Computed values

RaTcF6 (R-3m) was studied in r2SCAN, where its magnitude of the Tc spin magnetic moment with spin-orbit coupling equals 1.71 μB.
Within r2SCAN+U+rVV10, Na2MnSnI6 (R3) is found to have a magnitude of the Mn spin magnetic moment with spin-orbit coupling of 4.62 μB.
CeIrSiH (P4/nmm, no. 129) was studied in r2SCAN, where its magnitude of the Ce spin magnetic moment with spin-orbit coupling equals 0.78 μB.
Li3PaHf2Se6 (C2/m, no. 12) was studied in r2SCAN, where its magnitude of the Pa spin magnetic moment with spin-orbit coupling equals 0.88 μB and its magnitude of the Hf spin magnetic moment with spin-orbit coupling equals 0.34 μB.
Ac2RuO6 (P21/c, no. 14) was studied in r2SCAN, where its magnitude of the Ru spin magnetic moment with spin-orbit coupling equals 1.01 μB and its net spin moment with SOC equals 1.99 μB per formula unit.
Within r2SCAN, Hf6CrTe2 (P-62m) is found to have a magnitude of the Cr spin magnetic moment with spin-orbit coupling of 2.16 μB.
Cr2Te3 (R-3, no. 148) was studied in r2SCAN+rVV10, where its magnitude of the Te spin magnetic moment with spin-orbit coupling equals 0.19 μB and its net spin moment with SOC equals 6.12 μB per formula unit.
V3CrPt12 (P4/mmm, no. 123) was studied in r2SCAN, where its magnitude of the V spin magnetic moment with spin-orbit coupling equals 1.55 μB, its magnitude of the Cr spin magnetic moment with spin-orbit coupling equals 3.28 μB, its magnitude of the Pt spin magnetic moment with spin-orbit coupling equals 0.12 μB and its net spin moment with SOC equals 6.87 μB per formula unit.
Within r2SCAN, La2IrO5 (I4/m) is found to have a magnitude of the Ir spin magnetic moment with spin-orbit coupling of 0.86 μB.
Within r2SCAN+U, NpV2O6 (C2/m) is found to have a magnitude of the Np spin magnetic moment with spin-orbit coupling of 2.48 μB, a magnitude of the V spin magnetic moment with spin-orbit coupling of 0.85 μB and a net spin moment with SOC of 4.87 μB per formula unit.
TlMo(AsO4)2 (P-1) was studied in r2SCAN+U, where its magnitude of the Mo spin magnetic moment with spin-orbit coupling equals 0.55 μB and its net spin moment with SOC equals 1.00 μB per formula unit.
Rb2UBr6 (Fm-3m, no. 225) was studied in r2SCAN+U, where its magnitude of the U spin magnetic moment with spin-orbit coupling equals 1.84 μB and its net spin moment with SOC equals 1.90 μB per formula unit.
Fe2TaS3 (P21/m) was studied in r2SCAN+rVV10, where its magnitude of the Ta spin magnetic moment with spin-orbit coupling equals 0.31 μB and its net spin moment with SOC equals 4.92 μB per formula unit.
Within r2SCAN, VPd5Pt2 (Pbam, no. 55) is found to have a magnitude of the V spin magnetic moment with spin-orbit coupling of 1.23 μB and a net spin moment with SOC of 0.84 μB per formula unit.
Within r2SCAN, KAcCuO3 (C2/m) is found to have a magnitude of the Cu spin magnetic moment with spin-orbit coupling of 0.45 μB.
Ac2MgCoO6 (Fm-3m, no. 225) was studied in r2SCAN+U, where its magnitude of the Co spin magnetic moment with spin-orbit coupling equals 0.98 μB.
Tl5V3Cl12 (P-62m) was studied in r2SCAN+U+rVV10, where its magnitude of the V spin magnetic moment with spin-orbit coupling equals 2.28 μB and its net spin moment with SOC equals 7.99 μB per formula unit.
Within r2SCAN, LaGdO2Te (I4mm, no. 107) is found to have a magnitude of the Gd spin magnetic moment with spin-orbit coupling of 6.83 μB.
Np2AmO6 (P-3m1) was studied in r2SCAN+U, where its magnitude of the Np spin magnetic moment with spin-orbit coupling equals 2.46 μB, its magnitude of the Am spin magnetic moment with spin-orbit coupling equals 4.76 μB and its net spin moment with SOC equals 10.56 μB per formula unit.
Li3Pa2USe6 (C2/m) was studied in r2SCAN, where its magnitude of the Pa spin magnetic moment with spin-orbit coupling equals 1.25 μB and its magnitude of the U spin magnetic moment with spin-orbit coupling equals 2.44 μB.
CoPd4Pt4 (I4/mmm) was studied in r2SCAN, where its magnitude of the Co spin magnetic moment with spin-orbit coupling equals 2.30 μB, its magnitude of the Pd spin magnetic moment with spin-orbit coupling equals 0.24 μB, its magnitude of the Pt spin magnetic moment with spin-orbit coupling equals 0.29 μB and its net spin moment with SOC equals 4.23 μB per formula unit.
Hf6MnGa2 (P-62m, no. 189) was studied in r2SCAN, where its magnitude of the Mn spin magnetic moment with spin-orbit coupling equals 2.48 μB.
RbPuSeS (R3m, no. 160) was studied in r2SCAN+rVV10, where its magnitude of the Pu spin magnetic moment with spin-orbit coupling equals 4.59 μB and its net spin moment with SOC equals 4.85 μB per formula unit.
Within r2SCAN, Sc2Co3Sn (P63/mmc, no. 194) is found to have a magnitude of the Sc spin magnetic moment with spin-orbit coupling of 0.36 μB, a magnitude of the Co spin magnetic moment with spin-orbit coupling of 1.69 μB and a net spin moment with SOC of 3.52 μB per formula unit.
Within r2SCAN+rVV10, Y3Sc2Sb3 (P63/mcm) is found to have a magnitude of the Sc spin magnetic moment with spin-orbit coupling of 0.40 μB and a net spin moment with SOC of 1.53 μB per formula unit.
SrRuSbO6 (P312, no. 149) was studied in r2SCAN, where its magnitude of the Ru spin magnetic moment with spin-orbit coupling equals 1.57 μB.
Within r2SCAN+rVV10, FrAmBr6 (R-3m, no. 166) is found to have a magnitude of the Am spin magnetic moment with spin-orbit coupling of 4.89 μB and a magnitude of the Br spin magnetic moment with spin-orbit coupling of 0.14 μB.
Within r2SCAN+U+rVV10, Cs2CuHgBr6 (I4/mmm, no. 139) is found to have a magnitude of the Cu spin magnetic moment with spin-orbit coupling of 0.41 μB.
double perovskite Sr2CuOsO6 was studied in r2SCAN, where its magnitude of the Cu spin magnetic moment with spin-orbit coupling equals 0.58 μB, its magnitude of the Os spin magnetic moment with spin-orbit coupling equals 0.77 μB and its net spin moment with SOC equals 0.91 μB per formula unit.
Within r2SCAN+rVV10, Ba2MnPd3Sb4 (P-4m2, no. 115) is found to have a magnitude of the Mn spin magnetic moment with spin-orbit coupling of 4.14 μB.
Y6FeI10 (P-1, no. 2) was studied in r2SCAN+rVV10, where its magnitude of the Y spin magnetic moment with spin-orbit coupling equals 0.15 μB, its magnitude of the Fe spin magnetic moment with spin-orbit coupling equals 1.04 μB and its net spin moment with SOC equals 2.00 μB per formula unit.
KTlFeCl5 (C2/c, no. 15) was studied in r2SCAN+U+rVV10, where its magnitude of the Fe spin magnetic moment with spin-orbit coupling equals 3.88 μB.